First-principles data

crystal & space group & system & method & result \\
\hline
ordered Cs₁.₅Na₁.₅As & R3̄m & Si_As defect, 1/8 substitution & DFT (r2SCAN) & lattice constant a 6.747 Å; lattice constant c 25.09 Å; change in volume per atom 0.970 % \\
GeSb₄Se₄ & P3̄m1 & As_Ge defect, 1/4 substitution & r2SCAN+rVV10 & calculated gap between filled and empty levels 0.000 eV \\
CoSe & - & S_Se defect in a sheet, 1/18 substitution & PET-OMat-S (machine-learned potential) & substitution energy -0.43 eV \\
YWN3 & C2/m & - & hybrid DFT (HSE06) & formation energy -0.98 eV/atom \\